When Ca$_{2}$Pd$_{3}$O$_{8}$ (R$\bar{3}$m) (300 K) is calculated with r2SCAN meta-GGA, the upper cut-off frequency enclosing 50% of the integrated spectral thermal conductivity κ(ω) for 100 nm grains is 108 cm-1 and the upper cut-off frequency enclosing 90% of the integrated spectral thermal conductivity κ(ω) for 100 nm grains is 275 cm-1.
We ran r2SCAN meta-GGA on ZnAl2SiO6 (C2/c) (at 600 K) and found that its heat-carrier mean free path (median) is 10 nm, its thermal-conductivity-weighted median phonon group velocity is 3.1 km/s and its median lifetime of heat-carrying phonons is 2.9 ps.
When LiMnFeF$_{6}$ (P321) is calculated with r2SCAN+U, the average Li vibrational frequency ω$_{av}$ is 312 cm-1, the average Mn vibrational frequency ω$_{av}$ is 199 cm-1, the average Fe vibrational frequency ω$_{av}$ is 278 cm-1 and the average F vibrational frequency ω$_{av}$ is 287 cm-1.
We ran r2SCAN+SOC on holes in the valence band of Sr$_{2}$ZnSbN (P2$_{1}$/m) (remark: The undoped crystal's own electrons and holes change the coefficient by 10 μV/K or more up to 10¹⁹ per cm³ at 900 K, and the second set's often at heavier doping and lower temperature too. Those values hang on the gap, and on giving electrons and holes the same relaxation time. r2SCAN usually makes a gap too narrow. HSE06 gives these bands a gap of 1.00 eV) and found that its (S²σ/τ)_max at T = 300 K is 5.6 ×10¹⁰ W/(m K² s), its (S²σ/τ)_max at T = 600 K is 18 ×10¹⁰ W/(m K² s) and its (S²σ/τ)_max at T = 900 K is 31 ×10¹⁰ W/(m K² s).